{"formula": "V3O", "sg": "C2/m", "xc": "r2SCAN+rVV10", "theoretical bandgap energy [eV]": 0.00}
{"formula": "terbium tungsten boride (TbWB4)", "sg": "Cmmm, no. 65", "xc": "PBE", "remark": "4f levels left out", "theoretical bandgap energy [eV]": 0.00}
{"formula": "AlBNa2O4", "sg": "Pc, no. 7", "xc": "r2SCAN", "theoretical bandgap energy [eV]": 5.15}
{"formula": "Br4ClCrTl3", "sg": "C2/c, no. 15", "xc": "r2SCAN+U+rVV10", "theoretical bandgap energy [eV]": 1.66}